Q: What does DFT (r2SCAN) give for interstitial B in BN (F-43m) (charge +3) (remark: such values missed their lab check, which had only other elements)?
A: The B 1s EB(defective) − EB(pristine) in the initial-state picture for an atom 0.0 Å from the defect centre is 5.53 eV and the B 1s core-electron binding energy shift ΔCEBE referenced to defect-free bulk (initial-state model, mean of 6 atoms at a distance of 2.0 Å from the defect centre) is 2.97 eV.